Q: What does RPBE give for a single Au adatom on 1.5% biaxially tensile-strained Cu(100) (remark: not checked against measurements)?
A: The lowest hopping diffusion barrier is 0.493 eV and the E_a for exchange with a surface atom is 0.708 eV.

Q: What does RPBE give for a rhenium adatom on rhodium (110) (remark: the same calculation in r2SCAN+rVV10 missed its lab check on barriers; the adatom is metastable, as it's lower once it enters or rearranges the surface; it may sink or react before it hops)?
A: The lowest hopping diffusion barrier is 0.481 eV, the adatom migration barrier for hopping in the second most favourable direction is 2.007 eV and the E_a for exchange with a surface atom is 0.449 eV.